| compound | symmetry | method | result |
|---|---|---|---|
| BaZnOSe | P3m1 | r2SCAN | mean onsite force constant of the barium atoms 100 N/m; mean onsite force constant of the zinc atoms 114 N/m; mean onsite force constant of the oxygen atoms 135 N/m; mean onsite force constant of the selenium atoms 89 N/m |
| CaLa₂MoO₆ | P2₁/c | r²SCAN+U and HSE06 | highest polar longitudinal optical phonon frequency 657 cm^-1 |